{"formula": "BPSG (Si28B6P4O75 model, Si:B:P = 14:3:2)", "case": "one N2 molecule, at one cell's bottleneck, in a ring of 7 Si, 1 B, 3 P and 11 O atoms, centred 2.39 Å from the nearest atom of the undisturbed glass, closest contact N to O 2.58 Å, at the transition state", "xc": "r²SCAN+rVV10", "remark": "the glass is a bond-switching model", "sum of the net Bader charges of the molecule's atoms [e]": -0.01, "bond length of the molecule [Å]": 1.112, "maximum atomic displacement of the glass [Å]": 0.53, "strain energy E_strain of the host glass [eV]": 0.29}
{"formula": "MgO", "sg": "Fm-3m", "case": "In migration by the interstitial mechanism, path: the lowest for long-range travel, charge +1", "xc": "DFT (r2SCAN)", "remark": "a rival form or path lies close; not checked against measurements", "minimum eigenvalue of ΔP_ij = P_ij(saddle) − ⟨P_ij(ground state)⟩, averaged over orientations, P being the elastic dipole tensor (positive for expansion) [eV]": -11.6, "intermediate principal component of the activation elastic dipole, saddle point minus orientation-averaged ground state (positive if it expands the crystal) [eV]": 6.6, "ΔP_max, largest principal elastic dipole of the transition state after subtracting the orientation-averaged ground-state dipole (positive for dilatation of the crystal) [eV]": 14.8}
{"formula": "gas-phase dissociative electron attachment e⁻ + AlCl2(dmae) → AlCl(dmae) + Cl⁻", "case": "dmae: 2-dimethylaminoethoxo", "xc": "PBE0-D3(BJ)//ωB97X-D3(BJ)", "remark": "not checked against measurements", "minimum energy thermochemically required for the reaction at 0 K [eV]": 1.76}
{"formula": "gaseous SiH(NMe2)3", "case": "name: tris(dimethylamino)silane (3DMAS)", "xc": "ωB97M-V//ωB97X-D3(BJ)", "energy change on structural relaxation of the cation after vertical ionization [eV]": -0.34}
{"formula": "diamond cubic silicon", "sg": "Fd-3m", "case": "pair made of substitutional Ge and a single vacancy, in its lowest form at each charge", "xc": "DD-r²SCAN", "remark": "the spin is unsure", "(+/0) donor level above the valence band [eV]": 0.21, "pressure coefficient of the energy separation from the VBM up to the (+1/0) level [meV/GPa]": -76, "linear pressure coefficient of E_CBM − ε(+1/0) [meV/GPa]": 59}
{"formula": "amorphous In2O3 (a-In2O3)", "case": "O atom (bonded to 4 In; 3.78 Å from the defect) at interstitial H (charge +1; as a hydroxyl; nearest metals In at 2.6 Å, In at 2.6 Å, In at 2.6 Å, In at 3.1 Å and In at 3.5 Å)", "xc": "HSE06 on r²SCAN geometries", "remark": "such values missed their lab check; a learned potential made the glass; the sign means little, as η is near 1", "¹⁷O NMR quadrupolar coupling parameter C_Q [MHz]": 2.44}
{"formula": "monoclinic hafnia", "sg": "P21/c", "case": "Mg on the Hf site, charge -2, atom: O with 2 Hf at 1.99 to 2.07 Å and 1 Mg at 2.07 Å, 2.1 Å from the defect", "xc": "r²SCAN ΔSCF", "remark": "such values missed their lab check", "ΔE_B(O 1s) relative to the same site in the perfect lattice [eV]": -0.97, "ΔE_B(O 1s) relative to the perfect-crystal O site average [eV]": -1.22, "O 1s initial-state CLS vs. the equivalent site in defect-free bulk [eV]": -1.01, "final-state contribution to the O 1s core-level shift relative to the same site in the perfect crystal [eV]": 0.04}
{"formula": "Si0.5Ge0.5(100)-(2×1), each dimer atom carrying one H, after 2.4 HF per nm² have adsorbed", "case": "reaction HF(g) → HF(surface, split or whole), 1.23 nm² cell", "xc": "RPBE//r²SCAN+rVV10", "remark": "r2SCAN+rVV10 missed its lab check on metals; a rebuilt layer, which a real surface needn't reach; one random arrangement of the alloy", "cumulative average reaction energy up to this coverage, starting from zero [eV]": -1.01, "mean ΔE_rxn from 1.6 nm⁻² up to this coverage [eV]": -1.40}
{"formula": "bare wurtzite ZnO(10-10)", "case": "Cl atom (in Cl3Hf; bonded to Hf) of the adsorbed product of the step HfCl4 → HfCl3* + Cl*, coverage 0.75 per nm²", "xc": "r²SCAN+rVV10", "remark": "the product may have lower forms", "Cl-Hf bond distance [Å]": 2.33, "vertical offset Δz from the highest non-H atom of the pre-adsorption surface [Å]": 2.7}
{"formula": "the aqueous cleavage of the Si-O bond of Si(OH)2F-OSiH3 (a cluster model of SiO2) by HF with acetic acid", "case": "3 further explicit waters, etchant at 1 mol/L, its parts already together, associative path", "xc": "ωB97M-V/SMD//B3LYP-D4", "remark": "this method missed its lab check", "relative Gibbs energy of the pre-reactive complex (25 °C, separated reactants as zero) [kJ mol⁻¹]": 21.8, "G(TS1) − G(separated reactants) for Si–F formation at 25 °C [kJ mol⁻¹]": 42.2, "relative free energy ΔG of the adduct IM1 at 25 °C (separated reactants taken as zero) [kJ mol⁻¹]": 14.0, "ΔG of TS2 vs. separated reactants (H transfer, 25 °C) [kJ mol⁻¹]": 29.7, "free energy of intermediate 2 (an adduct) with respect to the isolated reactants at 25 °C [kJ mol⁻¹]": 28.6, "G(TS3, Si-O breaking) − ΣG(isolated reactants) at 25 °C [kJ mol⁻¹]": 29.4}
{"formula": "Mo(CO)6 adsorbed on bare θ-TaN(0001), ending in Ta", "case": "coverage 1.12 per nm², intact", "xc": "rev-vdW-DF2", "remark": "the same calculation in r2SCAN+rVV10 missed its lab check; partly dissociated, with a bond stretched by over 18%; the surface is metastable, as it has a lower form; at best metastable, as a reacted form is lower in r2SCAN+rVV10", "ΔE_ads (negative means binding) [eV]": -7.42}
{"formula": "bare, unpassivated (110) NiAl", "case": "C atom (bonded to 3 H and N; one of 6 alike) of intact adsorbed HfCp(NMe2)3, coverage 1.08 per nm²", "xc": "PBEsol ΔSCF on r²SCAN+rVV10 geometries", "remark": "not checked against measurements; the hole is probably overscreened in this small cell", "C 1s core-level shift relative to C bonded to 3 H and N in gas-phase HfCp(NMe2)3, with the work function of the adsorbate-free surface added [eV]": -0.22}
{"formula": "interstitial O2 molecule in 1:4:1 amorphous In-Ga-Zn oxide (ratio In:Ga:Zn)", "case": "charge 0, as a triplet O2 molecule, with O bonded to no metal, and O bonded to no metal", "xc": "DFT (r2SCAN)", "remark": "a learned potential made the glass", "bond length d(O-O) [Å]": 1.204, "highest local vibrational mode frequency of the defect (harmonic, frozen host) [cm-1]": 1576, "mean QTAIM charge of those O atoms [e]": -0.06}
{"formula": "Ge-Ge scission by H2O(l) (Ge model cluster: GeF3-GeH3)", "case": "3 further explicit waters, in pure water, associative path", "xc": "r²SCAN-D4/SMD//B3LYP-D4", "remark": "this method missed its lab check; the change with temperature is unreliable; ωB97M-V's barriers for Ge and SiGe are far above those from measured etch rates", "log10(k_Eyring/s⁻¹) per bond at 80 °C in pure water": -13.1, "log10(k_Eyring/s⁻¹) per bond at 160 °C in pure water": -10.1}
{"formula": "reaction Ti(CH3)2Cp2* + H* → Ti(CH3)Cp2* + CH4* on Al-terminated Al3Ti(110)", "xc": "rev-vdW-DF2", "remark": "this method missed its lab check", "activation energy relative to the separately adsorbed reactants [eV]": 1.36}
{"formula": "Al2O3 (amorphous, 7.2 surface F per nm²)", "case": "reaction [C6H7N]* + MoO2Cl2 → [C6H7N]·MoO2Cl2 at a full inhibitor layer of aniline (bound by aniline → aniline*; 0.9 per nm²), 1.11 nm² cell", "xc": "optB88-vdW//r²SCAN+rVV10", "remark": "not checked against measurements; one patch of a glass that a learned potential made; the slab has a lower form", "E_TS − E(separated reactants) [eV]": 0.44, "activation barrier from the adsorbed state [eV]": 1.42, "energy change of reaction from isolated reactants to adsorbed products [eV]": 0.43, "ΔE_r for non-interacting reactants going to non-interacting products [eV]": 1.55}
{"formula": "Re on Mo's site in free-standing monolayer MoSi2N4", "xc": "hybrid DFT (HSE06)", "remark": "such sites, shapes and spins missed their lab check", "net spin magnetic moment (q = +1) [μB]": 0.0, "nearest-neighbor Re–N distance in charge state +1 [Å]": 2.05, "Q_B(Re) at q = +1 [e]": 1.72}
{"formula": "dissociative electron attachment to gas-phase SnCl3I yielding Cl⁻ and SnCl2I", "xc": "PBE0-D3(BJ)//ωB97X-D3(BJ)", "remark": "not checked against measurements", "minimum energy thermochemically required for the reaction at 0 K [eV]": -0.11}
{"formula": "cubic Ir (iridium)", "sg": "Fm-3m", "case": "S diffusing interstitially, at the highest saddle for diffusion in three dimensions, S next to 4 Ir", "xc": "DFT (r2SCAN)", "q_Bader(S) [e]": -0.12, "S Bader volume [Å³]": 10.0}
{"formula": "W(110) with 5.3×10¹⁴ Cl/cm² on its terrace", "case": "etch step *WCl5 + *Cl → WCl6(g) (the W is an adatom, and takes Cl from the terrace), 1.13 nm² cell", "xc": "rev-vdW-DF2//r²SCAN+rVV10", "remark": "not checked against measurements; a higher saddle may lie on the way", "activation energy referenced to the starting configuration of the path [eV]": 2.78, "reverse barrier from the adsorbed products [eV]": 0.06, "largest cumulative energy rise from any state to a later one on the reaction and desorption pathway [eV]": 5.62}
{"formula": "removal of one fluorine atom from an isolated CH3F molecule to leave CH3", "xc": "r²SCAN-D4//ωB97X-D3(BJ)", "remark": "not checked against measurements", "bond dissociation energy (BDE) at 0 K [eV]": 4.52}
{"formula": "an isolated pair of neutral Ga and Re atoms", "case": "lowest electronic state found, classical scattering by the repulsive part of the potential, Ga striking Re at rest, by laboratory energy", "xc": "scalar-relativistic r²SCAN", "remark": "not checked against measurements", "nuclear stopping cross-section S_n(E) at E = 137 eV [eV Å²]": 246, "nuclear stopping cross-section S_n(E) at E = 412 eV [eV Å²]": 472, "nuclear stopping cross-section S_n(E) at E = 1374 eV [eV Å²]": 897, "nuclear stopping cross-section S_n(E) at E = 4123 eV [eV Å²]": 1520}
{"formula": "extra O atom at an interstitial site near the amorphous HfO2/amorphous In3GaZn2O8 interface", "case": "1.0 Å into the amorphous HfO2 from interface 1, bonded to 1 In + 2 O at charge +2, bonded to 1 Hf + 1 In + 1 Zn at charge -2", "xc": "DFT (r2SCAN)", "remark": "one site in one model; the glass itself may hold the carrier; the same calculation in HSE06 missed its lab check", "ε(+1/0) − E_VBM, a-In3GaZn2O8 [eV]": 0.20, "ε(0/-2) − E_VBM, a-In3GaZn2O8 [eV]": 0.63}
{"formula": "cubic rocksalt (B1) GaN with zinc and titanium substituting 4.17% and 4.17% of the cations, respectively", "case": "stress-free, one quasi-random Ga44Zn2Ti2N48 cell", "xc": "r²SCAN+rVV10", "Bader charge of Ga (average) [e]": 1.76, "Bader charge of Ti (average) [e]": 2.11, "Bader charge of Zn (average) [e]": 1.22, "Bader charge of N (average) [e]": -1.75}
{"formula": "amorphous Si3N4 with 4.3 NH2 and 4.3 NH per nm²", "case": "reaction N-H* + Ru(C6H6)(chd) → N-Ru(C6H6)(chd·H)* (Ru(C6H6)(chd) = (benzene)(1,3-cyclohexadiene)ruthenium), 1.16 nm² cell", "xc": "ωB97M-V//r²SCAN+rVV10", "remark": "r2SCAN+rVV10 missed its lab check on barriers; a lower path may exist; its edge-sharing tetrahedra may be unusually reactive; one patch of a glass that a learned potential made; other bonds change too; the slab has a lower form", "activation barrier from the adsorbed state [eV]": 2.26, "E_TS − E(separated reactants) [eV]": 1.20}
{"formula": "methylated amorphous SiO2 (a model of SiOCH), with 2.8 Si-CH3 and 1.4 OH per nm²", "case": "reaction O-H* + SiH3(NiPr2) → O-SiH2(NiPr2)* + H2 (SiH3(NiPr2) = (diisopropylamino)silane), 1.45 nm² cell", "xc": "r²SCAN+rVV10", "remark": "this method missed its lab check on barriers; one patch of a glass that a learned potential made; the slab may have a lower form", "activation barrier from the adsorbed state [eV]": 1.60, "E_TS − E(separated reactants) [eV]": 0.84}
{"formula": "orthorhombic Ni2Si (dinickel silicide)", "sg": "Pnma", "case": "stoichiometric crystal", "xc": "r²SCAN + transition-state theory with r²SCAN vibrations", "remark": "this method missed its lab check on diffusion in compounds; a lower path may exist", "local Arrhenius slope −k_B ∂ln D/∂(1/T) at 300 °C for net-transport, non-tracer D of whole formula units along b [eV]": 2.84, "base-10 logarithm of the formula-unit diffusion coefficient for net, non-tracer transport along [010], in cm²/s, at 100 °C": -40.1, "base-10 logarithm of the formula-unit diffusion coefficient for net, non-tracer transport along [010], in cm²/s, at 300 °C": -26.8, "base-10 logarithm of the formula-unit diffusion coefficient for net, non-tracer transport along [010], in cm²/s, at 400 °C": -23.0, "pre-exponential factor of the net-transport (non-tracer) diffusion coefficient of whole formula units along the b axis [cm²/s]": 0.02, "diffusional activation volume, net transport of stoichiometric formula units rather than tracer, b direction [atomic volumes]": 1.30}
{"formula": "amorphous 2:3:1 indium-gallium-zinc oxide", "case": "O atom (bonded to 1 In and 2 Ga; 3.58 Å from the defect) at interstitial H (charge +1; as a hydroxyl; nearest metals Ga at 2.4 Å, Ga at 2.5 Å, Ga at 2.8 Å, Ga at 2.8 Å and In at 3.2 Å)", "xc": "LAK on r²SCAN geometries", "remark": "such values missed their lab check; a learned potential made the glass", "¹⁷O NMR quadrupolar coupling parameter C_Q [MHz]": 6.00}
{"formula": "isolated neutral Sc–Au diatomic system", "case": "lowest electronic state found, head-on collision, by centre-of-mass energy", "xc": "scalar-relativistic r²SCAN", "remark": "not checked against measurements", "internuclear separation at closest approach for E = 1 eV [Å]": 1.839, "internuclear separation at closest approach for E = 3 eV [Å]": 1.753, "internuclear separation at closest approach for E = 10 eV [Å]": 1.578, "internuclear separation at closest approach for E = 30 eV [Å]": 1.356, "internuclear separation at closest approach for E = 100 eV [Å]": 1.094, "internuclear separation at closest approach for E = 300 eV [Å]": 0.863}
{"formula": "clean Cu(111) surface", "case": "reaction [C5H7O2]* + Hf(NMe2)4 → NMe2* + [C5H7O2]Hf(NMe2)3* (Hf(NMe2)4 = tetrakis(dimethylamido)hafnium) at a full inhibitor layer of acetylacetone (enol) (bound by Hacac → C5H7O2* + ½ H2; 2.7 per nm²), less one molecule per cell,, 1.48 nm² cell, gas at 10 Pa", "xc": "transition-state theory on r²SCAN+rVV10", "remark": "not checked against measurements; a product has no bond to the surface, and might desorb; from a constrained structure, not a true saddle; with estimated vibrations", "base-10 logarithm of the reverse rate coefficient in s⁻¹ at 250 °C": 6.9}
{"formula": "first intermediate in the aqueous cleavage of the Si-O bond of SiF3-OSO2OH (a cluster model of SiO2 in sulfuric acid) by water (helped by H3PO4)", "case": "3 further explicit waters, etchant at 1 mol/L, associative path; at this point: adduct", "xc": "B3LYP-D4/C-PCM", "distance between the central Si and the leaving O [Å]": 1.669}
{"formula": "uncovered (110) surface of TiO2 in the rutile structure", "case": "etch step CH2F2(g) → CH2F (on 1 O and 1 Ti) + F (on 1 Ti) (CH2F2 breaking its C-F bond), 1.15 nm² cell", "xc": "rev-vdW-DF2//r²SCAN+rVV10", "remark": "not checked against measurements; sensitive to the slab's thickness", "activation energy from the adsorbed state [eV]": 1.43, "transition-state energy vs. reactants at infinite separation [eV]": 0.82, "E_b,rev [eV]": 2.59, "overall barrier height, max(E_j − E_i) for state j after state i [eV]": 1.43}